DFT results

r²SCAN gives a (010)-cut slab of Ta-Ru compound Ta$_{5}$Ru (thickness ≈ 14 Å, indexed as {110} in the underlying cubic cell, Nb substituted for the outermost Ta) a work function of 4.57 eV.
TASK gives the (11$\bar{2}$0) facet of SrLaZn$_{2}$Si$_{2}$ (strontium lanthanum zinc silicide) in P$\bar{3}$m1, trigonal (6.3-Å-thick slab) a work function of 3.31 eV.